DFT results

| formula | symmetry | case | method | remark | result |
|---|---|---|---|---|---|
| TlWOBr4 | P-1, #2 | O-site P, 1/4 substitution | r2SCAN | - | density of states within about 0.4 eV of the Fermi level 0.436 states/eV per atom |
| MgLi2I4 | Cmmm, #65 | I-site Te (5-fold site), 1/16 substitution | LDA | - | net spin moment of the cell 1 μB; largest spin moment on one atom 0.588 μB |
| CaNiSiGe2 | I4mm | (100) surface, 6.3 Å film | vdW-DF-cx | - | work function 4.21 eV |
| rocksalt scandium monosulfide | Fm-3m, #225 | - | r2SCAN | - | density of states within about 0.4 eV of the Fermi level 0.544 states/eV per atom |
| GaBa2Se(001) surface | Cmcm, #63 | 9.1 Å thick layer | PET-OMAD-S (machine-learned potential) | - | surface energy 0.52 J/m² |
| cubic potassium bismuthide | - | neutral Cu interstitial, 32 atoms/cell | r2SCAN | doubtful: the moment doesn't fit the electron count, so bands are partly filled on this k-mesh | theoretical widest gap near the Fermi level 0.591 eV; theoretical gap between filled and empty levels 0.000 eV |
| Sr2SiS4 | P21/m, #11 | S-site Bi (site 2 of 3), 1/16 substitution | r2SCAN | - | net spin moment of the cell 1 μB; largest spin moment on one atom 0.277 μB |
| In2GaAs2Sb | I-4m2 | Hf substituting for In, 1 in 10 | r2SCAN | - | lattice constant a 4.316 Å; lattice constant c 18.52 Å; mean distance from the doped site to its 4 nearest neighbours 2.683 Å; change in volume per atom 0.517 % |
| CoFeVTi(110) surface | F-43m, #216 | 8.2 Å thick layer | BEEF-vdW | - | work function 4.57 eV |
| As2Se3 (arsenic triselenide) | P-3m1, #164 | sheet, 2 monolayers | LDA | - | hole mass (harmonic mean over directions) 0.257 m_e |
| BiFe2CaO6 | R3, #146 | Fe-site Mn (site 2 of 2), 12.5% Mn substitution | r2SCAN | - | lattice constant a 5.455 Å; lattice constant c 13.37 Å; mean distance from the doped site to its 6 nearest neighbours 1.916 Å; change in volume per atom -0.134 % |
| BaYAgTe3 | Cmcm | Cs substituting for Ba, 1 in 6 | r2SCAN | - | lattice constant a 4.512 Å; lattice constant b 15.34 Å; lattice constant c 11.51 Å; mean distance from the doped site to its 10 nearest neighbours 3.784 Å; change in volume per atom 1.093 % |
| GaInCdSe2Te2 | C2, #5 | neutral Te-site vacancy, 35 atoms per supercell, pure elements as reference | PBEsol | - | formation energy 1.86 eV |
| ordered Sc0.5In0.5N | C2/c, #15 | neutral N-site vacancy (next to 4 In and 2 Sc), 32 atoms per supercell, pure elements as reference | HSE06 | doubtful: it includes the strain energy of another functional's geometry | formation energy 2.62 eV |
| Al2Ag2Mg | P-1, #2 | - | r2SCAN | - | theoretical band gap 0.00 eV |
| NiRh(100) surface | I41/amd, #141 | 7.2 Å thick layer | HSEsol | doubtful: a missing or small moment may come from starting with too little spin, or none | density of states within about 0.2 eV of the Fermi level 0.884 states/eV per atom |
| KNa2VO4 | - | (100) film, about 14 Å thick (on the ordered crystal's own axes) | HSE12 | - | ionization energy 7.55 eV |
| RuS (ruthenium monosulfide) | P4/nmm, #129 | sheet, 1-layer | r2SCAN+rVV10+SOC | - | cleavage energy 0.43 J/m² |
| AuAgCoY8 | Cm, #8 | - | WC | - | density of states within about 0.4 eV of the Fermi level 0.951 states/eV per atom |
| Ir3Ru(10-10) surface | R-3m, #166 | 7.8 Å thick layer | BLYP | - | work function 4.56 eV |
| WZrMn2O8 | Cmmm, #65 | - | HSE06 | not the ground state | lattice constant a 6.503 Å; lattice constant b 7.101 Å; lattice constant c 6.008 Å; density 6.140 g/cm³; mean distance to the nearest neighbour 1.923 Å; shortest distance between two atoms 1.883 Å |
| Ge2C(110) surface | I41/amd, #141 | 14.7 Å thick layer | HSE06 | - | density of states within about 0.2 eV of the Fermi level 0.128 states/eV per atom |
| Pt2CaGeSi | P4/nmm, #129 | - | PBEsol | - | volume 17.8 Å³ per atom |
| Sr4RuMnO8 | Cmmm | - | r2SCAN | not the ground state | lattice constant a 5.517 Å; lattice constant b 12.39 Å; lattice constant c 5.517 Å |
| ZrSnBr6 | C2/m, #12 | sheet, 1-layer | HISS+SOC | - | ionization energy 7.08 eV |
| zircon-type bismuth vanadate | - | Bi-site In, 1/8 substitution | r2SCAN | - | substitution energy -0.36 eV |
| ordered Y2Hf0.5Ti0.5IrSi2 | I-42m, #121 | - | r2SCAN | - | density 7.551 g/cm³; mean distance to the nearest neighbour 2.717 Å; lattice constant a 5.666 Å; lattice constant c 14.78 Å; mean distance from Ti to its 8 nearest neighbours 2.714 Å; mean distance from Hf to its 8 nearest neighbours 2.745 Å |
| Cu2NiRh(010) surface | C2/m, #12 | 3.8 Å thick layer | BLYP | - | density of states within about 0.2 eV of the Fermi level 1.145 states/eV per atom; spin polarisation near the Fermi level -34.30 %; largest spin moment on one atom 0.763 μB |
| ICl (iodine monochloride) | Cmcm, #63 | I-site Se, 1/16 substitution | r2SCAN+rVV10 | - | net spin moment of the cell 1 μB; largest spin moment on one atom 0.532 μB |
| Rh2Ca2Sb(010) surface | C2/c, #15 | 11.3 Å thick layer | r2SCAN | - | surface energy 1.22 J/m² |
| La12Y3Sc | P4/mmm | neutral Y-on-La antisite (site 5 of 5), 32-atom cell, from the pure elements | OFR2 | doubtful: it includes the strain energy of another functional's geometry | formation energy 0.11 eV |
| Cs2HfCl5I | I4mm | - | mTASK | - | theoretical band gap 4.43 eV |